Simulation summary

At the DFT (r2SCAN) level, the GeSiSe3 (011) surface (No. 74) (remark: perhaps lowered by a distortion) shows a γ_surf of 0.04 J m-2.
At the r²SCAN+rVV10 level, the (210) surface of SiSF8 (P-4) shows a γ_surf of 0.04 J m-2.
At the DFT (r2SCAN) level, the (0001) surface of Ba2C6F3 (P-3m1) shows a γ_surf of 0.38 J m-2.
At the r²SCAN+rVV10 level, the ordered BeTe0.25Se0.75 (110) surface (No. 215) shows a γ_surf of 0.63 J m-2.
At the DFT (r2SCAN) level, the SiAs12O20 (001) surface (No. 82) (remark: may be polar) shows a γ_surf of 0.48 J m-2.
At the r²SCAN+rVV10 level, the Bi2PTe3IBr2 (0001) surface (No. 157) (remark: may be polar) shows a γ_surf of 0.18 J m-2.
At the DFT (r2SCAN) level, the OsRe2C (20-23) surface (No. 187) shows a γ_surf of 3.84 J m-2.
At the DFT (r2SCAN) level, the BiTl3F6 (100) surface (No. 14) shows a γ_surf of 0.10 J m-2.
At the r²SCAN+rVV10 level, the BiYCa8S4F14 (001) surface (No. 99) shows a γ_surf of 0.40 J m-2.
According to DFT (r2SCAN), the Nb2TaLiNa2O6 (0001) surface (No. 156) (remark: may be polar) has a γ_surf of 1.04 J m-2.
According to r²SCAN+rVV10, the Ta2Si2P5 (0001) surface (No. 160) has a γ_surf of 0.16 J m-2.
According to DFT (r2SCAN), the (10-11) surface of Mg3Sb2 (P-3m1) has a γ_surf of 0.57 J m-2.
At the DFT-PBEsol level, a (10-17)-oriented surface of CrB2 (chromium diboride) (No. 166) (spin polarization neglected) shows a γ_surf of 3.25 J m-2.
According to r²SCAN+U, the TaCuO3 (11-1) surface (No. 12) (remark: perhaps lowered by a distortion) has a γ_surf of 0.76 J m-2.
At the r²SCAN+U level, the K5CuO4 (100) surface (No. 9) (remark: perhaps lowered by a distortion) shows a γ_surf of 0.36 J m-2.
According to DFT (r2SCAN), the GaTi3C (110) surface (No. 221) has a γ_surf of 2.41 J m-2.
According to DFT (r2SCAN), the (0001) surface of Cs2NaCoPd3Te6 (R-3m) (no spin) (remark: may be polar) has a γ_surf of 0.29 J m-2.
At the r²SCAN+rVV10 level, the GaZnBa4N4 (100) surface (No. 65) shows a γ_surf of 0.51 J m-2.
At the r²SCAN+rVV10 level, the Sb2Te (10-12) surface (No. 164) shows a γ_surf of 0.40 J m-2.
At the r²SCAN+rVV10 level, the orthorhombic silicon disulfide (310) surface shows a γ_surf of 0.13 J m-2.
According to DFT (r2SCAN), the (010) surface of GdAlNb2O6 (Ima2) has a γ_surf of 1.73 J m-2.
At the DFT (r2SCAN) level, the GaBeBO4 (110) surface (No. 24) (remark: may be polar) shows a γ_surf of 2.34 J m-2.
At the DFT (r2SCAN) level, the zinc-blende manganese selenide (100) surface shows a γ_surf of 0.69 J m-2.
At the DFT (r2SCAN) level, the Be2FeSi (211) surface (No. 216) (remark: perhaps lowered by a distortion) shows a γ_surf of 1.21 J m-2.
At the r²SCAN+rVV10 level, the ordered K0.5Li5.5BP3O8 (010) surface (No. 44) shows a γ_surf of 0.09 J m-2.
At the r²SCAN+U level, the HfMnBi2O6 (2-1-13) surface (No. 146) shows a γ_surf of 0.84 J m-2.
According to DFT (r2SCAN), the ordered Y2Ge0.5Si1.5O7 (011) surface (No. 6) has a γ_surf of 1.20 J m-2.
At the DFT (r2SCAN) level, the (100) surface of La2W2O9 (P-1) shows a γ_surf of 0.61 J m-2.
At the r²SCAN+rVV10 level, the ReWS3Br (001) surface (No. 2) shows a γ_surf of 0.17 J m-2.
At the r²SCAN+rVV10 level, the (110) surface of SbI4 (P-43m) shows a γ_surf of 0.11 J m-2.
According to r²SCAN+rVV10, the (010) surface of Cu2Mg2Hg3CdGa2Te10 (C2) has a γ_surf of 0.27 J m-2.
At the DFT (r2SCAN) level, the Zn(OH)2·H2O (001) surface (No. 1) shows a γ_surf of 0.36 J m-2.